According to r²SCAN, monoclinic Ga5CuS8 [C2, #5] has a shear modulus of elasticity of 32.1 GPa, a Young's modulus of 79.8 GPa, a negative ratio of transverse to axial strain of 0.24, a density ρ of 3.84 g/cm^3, a bulk modulus of 51.9 GPa and an AU of 0.85.
At the r²SCAN level, tetragonal Pd2TiHf3 [P4mm, #99] shows a shear modulus of elasticity of 57.7 GPa, a Young's modulus of 153 GPa, a negative ratio of transverse to axial strain of 0.32, a density ρ of 11.9 g/cm^3, a bulk modulus of 144 GPa and an AU of 0.98.
At the r2SCAN+rVV10 level, C4H20N4O6P2Zn [P21/c] shows a shear modulus of elasticity of 9.3 GPa, a Young's modulus of 25.2 GPa, a negative ratio of transverse to axial strain of 0.36, a density ρ of 1.96 g/cm^3, a bulk modulus of 28.5 GPa and an AU of 2.3.
According to r²SCAN, monoclinic V2SrTeO8 [C2/m, #12] has a shear modulus of elasticity of 27.7 GPa, a Young's modulus of 70.5 GPa, a negative ratio of transverse to axial strain of 0.27, a density ρ of 3.94 g/cm^3, a bulk modulus of 41.5 GPa and an AU of 1.7.
According to r²SCAN, Mg2Ni3Ga2 [R-3m] has a shear modulus of elasticity of 43.8 GPa, a Young's modulus of 115 GPa, a negative ratio of transverse to axial strain of 0.32, a density ρ of 6.14 g/cm^3, a bulk modulus of 105 GPa and an AU of 0.90.
At the r²SCAN level, Ru4RhGa5 [P4/mmm] shows a shear modulus of elasticity of 102 GPa, a Young's modulus of 265 GPa, a negative ratio of transverse to axial strain of 0.30, a density ρ of 10.5 g/cm^3, a bulk modulus of 223 GPa and an AU of 0.10.
According to r²SCAN, Mg2Pd3Sb [P-3m1] has a shear modulus of elasticity of 36.4 GPa, a Young's modulus of 98.7 GPa, a negative ratio of transverse to axial strain of 0.36, a density ρ of 8.18 g/cm^3, a bulk modulus of 115 GPa and an AU of 2.6.
At the r2SCAN+rVV10 level, cubic HfRaS3 [Pm-3m, #221] shows a shear modulus of elasticity of 50.5 GPa, a Young's modulus of 126 GPa, a negative ratio of transverse to axial strain of 0.25, a density ρ of 6.64 g/cm^3, a bulk modulus of 83.7 GPa and an AU of 0.19.